DFT results

Formula; Space group; System; Method; Result
CoIrAs6; C2/m; 193Ir Mössbauer spectrum; r²SCAN; "Mössbauer quadrupole splitting of iridium -0.60 mm/s; electric field gradient (EFG) V_zz at iridium nuclei -3.65 ×10²¹ V/m²; EFG asymmetry parameter η at the Ir site 0.63"
Mo3Ge(110)/trigonal SiO2(01-11) interface; -; -; r²SCAN+rVV10; interface dipole -0.23 eV
CaScAu2Si2; P-6m2; -; r²SCAN; electric field gradient (EFG) V_zz at gold nuclei 31.0 ×10²¹ V/m²
K4OsO4; I4/m; 189Os Mössbauer spectrum; r²SCAN; "Os quadrupole coupling constant 21.81 mm/s; electric field gradient (EFG) V_zz at osmium nuclei 30.6 ×10²¹ V/m²; EFG asymmetry parameter η at the Os site 0.00"